[r²SCAN] Ti4GeN2 (space group Cmcm), indium replacing germanium (InGe), 1 in every 6 substituted: substitution energy E_sub = 1.75 eV